Computed values

With r2SCAN+rVV10, we obtain for the point defect K_Mg in ordered Mg0.5Zn0.5Se [P-4m2, #115] (ordered phase of the alloy) (remark: this charge state isn't settled) a r_min(K–Se), charge state q = 0 of 2.86 Å and a distance of the K atom from the lattice site, charge 0 of 0.46 Å.